First-principles data

transition-state theory on optB88-vdW//r²SCAN+rVV10 run on amorphous HfO₂ with 6.7 OH/nm², reaction O-H* + CoCp2 → O-Co(C5H5)* + CpH (CoCp2 = bis(cyclopentadienyl)cobalt), at a gas pressure of 10 Pa, in a 1.19 nm² simulation cell (remark: r2SCAN+rVV10 missed its lab check on sticking probabilities; a spin crossing wasn't calculated; one patch of a glass that a learned potential made) finished: Arrhenius activation energy of the reaction from the adsorbed state (250 °C) = 1.41 eV, log10 of the rate constant of the reaction from the adsorbed state in s⁻¹ (250 °C) = -1.3, log10 of the reverse rate constant in s⁻¹ (250 °C) = 6.1, log10 of the reaction probability per collision (250 °C) = -8.2